At the r²SCAN level, the (01-14) surface of Tl3InSb2Te2Se4 (P3m1) shows a specific surface energy of 0.2 J/m2.

According to Boltzmann equation in r²SCAN+U, with K's mass set to 23, KCuO2 (No. 63) (temperature: 300, mass of: K, mass: 23.0) has a κ_l,avg (300 K, BTE, r2SCAN+U, mass of one element modified) of 6.98 W/mK, a largest principal value of the r2SCAN+U BTE lattice thermal conductivity tensor at room temperature after mass substitution on one element of 15.14 W/mK, a κ_lat along the lowest-conductivity axis (T = 300 K, BTE, r²SCAN+U, mass of one atomic species changed) of 2.26 W/mK, a lattice thermal conductivity anisotropy ratio κ_max/κ_min at room temperature (BTE, r2SCAN+U, one element's mass changed) of 6.71, an average isotopically pure lattice thermal conductivity at room temperature (BTE, r2SCAN+U, atomic mass of one element modified) of 7.05 W/mK and a mean fractional linewidth ⟨Γ/ω⟩ at room temperature from the phonon BTE (r2SCAN+U, one element assigned a different mass) of 2.43 %.

At the r²SCAN level, a (121)-oriented CuGaSi2As4 surface (No. 82) shows a specific surface energy of 0.8 J/m2.

In the lab, Gd3Al5O12 (Ia-3d) shows a density of 5.95 g/cm³ (garnet). At the r²SCAN level, gadolinium aluminum garnet (Gd3Al5O12) shows a ρ_calc of 5.98 g/cc, a decomposition energy (negative if stable) of -7 meV per atom and an E_coh per atom of 6.72 eV atom⁻¹.

According to r²SCAN, Ta3C2N (No. 194) has a bulk modulus K of 342 GPa.

At the DD-RSH-CAM with spin-orbit coupling level, NH4In4Br5 (No. 81) shows a computed DD-RSH-CAM minimum direct gap minus fundamental gap of 0.00 eV.

According to r²SCAN, LaFe6Ni2TlSb24 (R-3) (temperature: 300) has a lattice contribution to the thermal conductivity at room temperature, maximized over direction (Boltzmann equation, r2SCAN functional) of 2.62 W/mK, an average lattice thermal conductivity κ_L at room temperature without isotope scattering (Boltzmann transport equation, r2SCAN) of 2.43 W/mK, a proportion of heat-carrying phonon scattering due to four-phonon interactions in an r2SCAN BTE calculation at room temperature of 8.9 %, a MFP below which phonons contribute 50% of κ_lat at room temperature (r²SCAN, BTE) of 44.4 nm, a r2SCAN phonon thermal conductivity in the a direction at room temperature from Boltzmann transport theory of 2.31 W/mK and a b-axis lattice thermal conductivity at room temperature from the Boltzmann transport equation with r2SCAN of 2.31 W/mK.

At the anisotropic Eliashberg theory in PBEsol level, Mg3B5C (No. 187) shows a superconducting transition temperature from anisotropic Eliashberg theory of 16.9 K.

At the r²SCAN level, Pd8Zn9 (Immm) shows a V/N of 14 Å^3/atom.

At the strained cells' stresses (r²SCAN) level, 3R-CuInO2 shows a longitudinal modulus M passed to AMSET of 193 GPa.

According to r²SCAN, LiSbP2O7 (No. 5) has a ρ_calc of 3.86 g/cc, a decomposition energy (negative if stable) of 66 meV per atom and an E_coh per atom of 4.95 eV atom⁻¹.

According to phonons alone in r²SCAN, at 300 K, ScPd5As (No. 123) has a r2SCAN electron mean free path at room temperature of 23.7 nm.